{"compound": "bare W(110) against amorphous Si3N4 having 4.3 NH2 and 4.3 NH sites per nm²", "system": "initial uptake of tetrakis(dimethylamido)hafnium after the inhibitor CF3COOH (100 Pa; a full layer wherever it stays), precursor partial pressure 10 Pa", "method": "transition-state theory on rev-vdW-DF2//r²SCAN+rVV10 (no better than guessing on published processes)", "remark": "this method missed its lab check on sticking probabilities; first steps on ideal surfaces, not a film's selectivity; one patch of a glass that a learned potential made; the slab has a lower form; this approach missed its lab check on selectivity; uptake on Si3N4 is rough; uptake on W(110) is rough", "log10 of the ratio of the uptake rate on W(110) to that on Si3N4 at 150 °C": 23.1, "log10 of the ratio of the uptake rate on W(110) to that on Si3N4 at 250 °C": 20.6, "log10 of the ratio of the uptake rate on W(110) to that on Si3N4 at 350 °C": 18.9}